With r2SCAN+rVV10, we obtain for KY₂SbTe₂ (P3̄m1) a formation enthalpy of -1.57 eV per atom.

Calculations on LaCo₂B₂C (I4/mmm) with r2SCAN+rVV10 yield a formation enthalpy of -0.30 eV per atom.

Calculations on Sr3AlO4F (I4/mcm) with HSE06 yield a formation enthalpy of -3.15 eV per atom.

Calculations on Y₂Th₄SnSe₁₂ (P3̄1m) with r2SCAN+rVV10 yield a formation enthalpy of -1.79 eV per atom.

With r²SCAN, we obtain for Zn₂Si₃O₈ (P4₃32) a formation enthalpy of -2.50 eV per atom.

Calculations on In₁₂SnSi₁₁Se₃₆ (P3m1) with HSE06+D3 yield a formation enthalpy of -0.58 eV per atom.

Calculations on 1T-NbTe₂ with r2SCAN+rVV10 yield a formation enthalpy of -0.51 eV per atom.

Calculations on FeAuO₃ (Pnma) with r2SCAN+U yield a formation enthalpy of -0.88 eV per atom.